[DD-RSH-CAM] diarsenic triselenide (As₂Se₃) (space group C2/m), Mgᵢ: distance from the Mg atom to its nearest neighbour, Se (charge +2) = 2.68 Å, distance from the Mg atom to its nearest neighbour, Se (charge 0) = 2.54 Å